First-principles data

compound & space group & functional & remark & energy relative to the composition-weighted average of W$_2$MoReS$_8$ and Ti$_2$MoReS$_8$ in their Pmm2 forms [meV atom⁻¹] \\
\hline
TiWMoReS$_8$ & Pmm2 & PET-MAD-S 1.6 (machine-learned potential) & doubtful: it includes the strain energy of another functional's geometry & -43.51 \\